Computed values

When Ta GB diffusion in fcc Rh (along the Σ3(111)[1-10] STGB) is calculated with PBEsol (remark: the same calculation in r2SCAN missed its lab check), the segregation energy from its most stable site in bulk Rh (negative if bound) is -0.08 eV.